With r2SCAN+rVV10 with HSE06 band edges, we obtain for Fm-3m CaO(100) on P42/mnm MgTa2O6(100) a VBO (CaO relative to MgTa2O6) of 3.61 eV and a CBO (CaO relative to MgTa2O6) of 4.48 eV.
With r2SCAN+rVV10 with HSE06 band edges, we obtain for the NaNO3(10-14) (R-3c)/CuGaS2(110) (I-42d) heterointerface a VBO (NaNO3 relative to CuGaS2) of -3.09 eV and a CBO (NaNO3 relative to CuGaS2) of -0.139 eV.
Calculations on the LaCuO2(01-12) (R-3m)/Cu2CdSiTe4(001) (I-42m) heterointerface with r2SCAN+rVV10 with HSE06 band edges yield a VBO (LaCuO2 relative to Cu2CdSiTe4) of -1.46 eV and a CBO (LaCuO2 relative to Cu2CdSiTe4) of 1.22 eV.
With r2SCAN+rVV10 with HSE06 band edges, we obtain for F-43m GaN(110) on P63/mmc LiO(10-12), fit 2 a VBO (GaN relative to LiO) of 1.07 eV and a CBO (GaN relative to LiO) of -0.283 eV.
Calculations on the Cs2SnCl6(111) (Fm-3m)/Cs2TeCl6(111) (Fm-3m) heterointerface with r2SCAN+rVV10 with HSE06 band edges yield a VBO (Cs2SnCl6 relative to Cs2TeCl6) of -1.30 eV and a CBO (Cs2SnCl6 relative to Cs2TeCl6) of -0.574 eV.
With r2SCAN+rVV10 with HSE06 band edges, we obtain for the BaTiO3(11-20) (R3m)/LaInO3(100) (Pnma) heterointerface a VBO (BaTiO3 relative to LaInO3) of -0.116 eV and a CBO (BaTiO3 relative to LaInO3) of -0.799 eV.
Calculations on the BaAgP(10-10) (P63/mmc)/BaSnO3(100) (Pm-3m) heterointerface with r2SCAN+rVV10 with HSE06 band edges yield a VBO (BaAgP relative to BaSnO3) of 3.11 eV and a CBO (BaAgP relative to BaSnO3) of 1.26 eV.
With r2SCAN+rVV10 with HSE06 band edges, we obtain for the HfS2(0001) (P-3m1)/AlNbO4(110) (C2/m) heterointerface, lattice match 2 a VBO (HfS2 relative to AlNbO4) of 1.27 eV and a CBO (HfS2 relative to AlNbO4) of -2.00 eV.
Calculations on the LaOCl(001) (P4/nmm)/CsHgF3(100) (Pm-3m) heterointerface with r2SCAN+rVV10 with HSE06 band edges yield a VBO (LaOCl relative to CsHgF3) of 0.820 eV and a CBO (LaOCl relative to CsHgF3) of 4.09 eV.
Calculations on the Ga2AsP(100) (P-4m2) [zincblende (110)]/Sr2B2O5(100) (P21/c) heterointerface, lattice match 3 with r2SCAN+rVV10 with HSE06 band edges yield a VBO (Ga2AsP relative to Sr2B2O5) of 1.89 eV and a CBO (Ga2AsP relative to Sr2B2O5) of -2.52 eV.
With r2SCAN+rVV10 with HSE06 band edges, we obtain for the PtS2(0001) (P-3m1)/MgI2(0001) (P-3m1) heterointerface a VBO (PtS2 relative to MgI2) of 0.832 eV and a CBO (PtS2 relative to MgI2) of -2.11 eV.
With r2SCAN+rVV10 with HSE06 band edges, we obtain for Pnma LaScO3(001) on Pn-3m Cu2O(110) a VBO (LaScO3 relative to Cu2O) of -2.33 eV and a CBO (LaScO3 relative to Cu2O) of 1.55 eV.
Calculations on the La2O2Se(0001) (P-3m1)/GeTe(100) (Fm-3m) heterointerface, lattice match 2 with r2SCAN+rVV10 with HSE06 band edges yield a VBO (La2O2Se relative to GeTe) of -1.62 eV and a CBO (La2O2Se relative to GeTe) of 1.36 eV.
With r2SCAN+rVV10 with HSE06 band edges, we obtain for the CsN3(110) (I4/mcm)/Si(111) (Fd-3m) heterointerface, lattice match 2 a VBO (CsN3 relative to Si) of -0.127 eV and a CBO (CsN3 relative to Si) of 4.16 eV.
With r2SCAN+rVV10 with HSE06 band edges, we obtain for the Ga2O3(100) (C2/m)/CuAlSe2(101) (I-42d) heterointerface a VBO (Ga2O3 relative to CuAlSe2) of -3.42 eV and a CBO (Ga2O3 relative to CuAlSe2) of -1.56 eV.
Calculations on the As2Se3(010) (P21/c)/SrSe(100) (Fm-3m) heterointerface with r2SCAN+rVV10 with HSE06 band edges yield a VBO (As2Se3 relative to SrSe) of -0.376 eV and a CBO (As2Se3 relative to SrSe) of -1.35 eV.
Calculations on R-3m KSmS2(10-14) on P4mm BaTiO3(210), fit 3 with r2SCAN+rVV10 with HSE06 band edges (remark: 4f levels left out) yield a VBO (KSmS2 relative to BaTiO3) of 1.46 eV and a CBO (KSmS2 relative to BaTiO3) of 1.27 eV.
With r2SCAN+rVV10 with HSE06 band edges, we obtain for the SrHfO3(001) (Pnma)/BaMgF4(010) (Cmc21) heterointerface a VBO (SrHfO3 relative to BaMgF4) of 2.70 eV and a CBO (SrHfO3 relative to BaMgF4) of -1.02 eV.
Calculations on the Ag2BaS2(0001) (P-3m1)/ZnTiO3(0001) (R-3) heterointerface with r2SCAN+rVV10 with HSE06 band edges yield a VBO (Ag2BaS2 relative to ZnTiO3) of 1.29 eV and a CBO (Ag2BaS2 relative to ZnTiO3) of -1.48 eV.
With r2SCAN+rVV10 with HSE06 band edges, we obtain for the AlTaO4(010) (Pbcn)/As2O5(110) (P212121) heterointerface a VBO (AlTaO4 relative to As2O5) of -0.431 eV and a CBO (AlTaO4 relative to As2O5) of 0.763 eV.
Calculations on the ZnSe(110) (F-43m)/La2Zr2O7(110) (Fd-3m) heterointerface with r2SCAN+rVV10 with HSE06 band edges yield a VBO (ZnSe relative to La2Zr2O7) of 2.09 eV and a CBO (ZnSe relative to La2Zr2O7) of -1.12 eV.
Calculations on the SnSe(100) (Pnma)/SnO2(100) (P42/mnm) heterointerface with r2SCAN+rVV10 with HSE06 band edges yield a VBO (SnSe relative to SnO2) of 2.65 eV and a CBO (SnSe relative to SnO2) of 0.784 eV.
With r2SCAN+rVV10 with HSE06 band edges, we obtain for the Cu2CdSiTe4(110) (I-42m)/RbHoS2(10-14) (R-3m) heterointerface (remark: 4f levels left out) a VBO (Cu2CdSiTe4 relative to RbHoS2) of 0.384 eV and a CBO (Cu2CdSiTe4 relative to RbHoS2) of -1.63 eV.
With r2SCAN+rVV10 with HSE06 band edges, we obtain for Pm-3m SrTiO3(100) on Pa-3 FeS2(100) a VBO (SrTiO3 relative to FeS2) of -0.0596 eV and a CBO (SrTiO3 relative to FeS2) of 1.04 eV.